Formula  Space group  Case  Functional  Result
Hf3ZrSe6Te2  P2/m, No. 10  neutral point defect H_i, 24-atom cell  r²SCAN+D3(BJ)  density of states within about 0.4 eV of the Fermi level 0.163 states/eV per atom
Sr2AgGe2  C2/m, No. 12  -  MACE-MPA-0 (machine-learned potential)  shear modulus (Hill average) 20.47 GPa; Young's modulus (Hill average) 49.76 GPa; Poisson's ratio (Hill average) 0.216; longitudinal speed of sound in a polycrystal 3.289 km/s; transverse speed of sound in a polycrystal 1.980 km/s; elastic Debye temperature 216.7 K
Sc5IrNi4  P4/mmm, No. 123  -  DFT-PBEsol  formation energy -0.60 eV per atom
Sr5AgZn4  P4/mmm  (101) surface, 7.5 Å film  DFT-PBEsol  mean distance to the nearest neighbour 3.004 Å; distance between the film's outermost nuclei 6.517 Å; shortest distance between two atoms 2.578 Å